Simulation summary

We ran r2SCAN meta-GGA on the (121) facet of BeIn$_2$S$_4$ (beryllium indium sulfide) [No. 82] (remark: may be polar) and found that its γ$_{surf}$ is 0.62 J m-2.
We ran r2SCAN meta-GGA on the (100) facet of CdCoO$_3$ (cadmium cobalt oxide) [No. 62] and found that its γ$_{surf}$ is 0.75 J m-2.
When the (011) facet of Ba$_5$Bi$_2$O$_2$ (barium bismuth oxide) [No. 62] is calculated with r2SCAN+rVV10, the γ$_{surf}$ is 0.61 J m-2.
We ran r2SCAN meta-GGA on the (111) facet of PbIr$_2$S$_4$ (lead iridium sulfide) [No. 227] (remark: may be polar) and found that its γ$_{surf}$ is 0.67 J m-2.
We ran r2SCAN+rVV10 on the (0001) facet of Sc$_2$Ta$_2$W$_3$Re$_2$ intermetallic [No. 164] and found that its γ$_{surf}$ is 3.04 J m-2.
When the (11-20) facet of K$_3$H(CO$_3$) [No. 167] is calculated with r2SCAN+rVV10, the γ$_{surf}$ is 0.34 J m-2.
We ran r2SCAN meta-GGA on the (10-10) facet of δ-Pd$_2$Al$_3$ and found that its γ$_{surf}$ is 1.57 J m-2.
When the (100) facet of Ba$_{16}$W$_7$ReO$_{39}$N [No. 8] is calculated with r2SCAN meta-GGA, the γ$_{surf}$ is 0.60 J m-2.
When the (010) surface of NiPd2Te2 [Ibam] (no spin) is calculated with r2SCAN meta-GGA, the γ$_{surf}$ is 0.19 J m-2.
When the (310) surface of Li3Zn2Be2Al3S10 [Pna21] is calculated with r2SCAN meta-GGA, the γ$_{surf}$ is 0.53 J m-2.
When the (100) facet of orthorhombic CaSnO$_3$ is calculated with r2SCAN meta-GGA, the γ$_{surf}$ is 1.44 J m-2.
We ran DFT (PBEsol) on the (210) facet of Zr$_4$Ni$_3$Ge (zirconium nickel germanide) [No. 6] (treated as non-magnetic) and found that its γ$_{surf}$ is 1.73 J m-2.
When the (211) facet of MgPd$_4$ intermetallic [No. 198] is calculated with r2SCAN meta-GGA, the γ$_{surf}$ is 1.52 J m-2.
We ran r2SCAN+rVV10 on the (0001) facet of CuMg$_3$AlTe$_5$ (copper magnesium aluminum telluride) [No. 156] and found that its γ$_{surf}$ is 0.04 J m-2.
We ran r2SCAN+rVV10 on the (01-1) surface of Cs6TlPb5Br18 [P-1] (remark: perhaps lowered by a distortion) and found that its γ$_{surf}$ is 0.28 J m-2.
We ran DFT (PBEsol) on the (0001) facet of Y$_2$Ni$_2$S (yttrium nickel sulfide) [No. 166] and found that its γ$_{surf}$ is 1.19 J m-2.